Computed values

the first intermediate in the aqueous cleavage of the Si-C bond of Si(OSiH3)(OH)2-CH3 (a cluster model of a low-k organosilicate) by water (3 further explicit waters, in pure water, associative path; at this point: adduct) was studied in ωB97M-V/SMD//B3LYP-D4, where its Si–C(leaving group) Wiberg bond index equals 0.77, its IAO-derived charge of the silicon center equals 1.76 e and its leaving-carbon IAO charge equals -0.91 e.

Within ωB97M-V/SMD//B3LYP-D4, SiF3–CH2CH2SiH3 in an aqueous environment (reactant state, dash marks the bond to be attacked) is found to have a Si–C(leaving group) Wiberg bond index of 0.82, an IAO-derived charge of the silicon center of 2.04 e, a leaving-carbon IAO charge of -0.77 e, a HOMO eigenvalue of -10.532 eV and a lowest unoccupied molecular orbital (LUMO) energy (state may be diffuse) of 0.855 eV.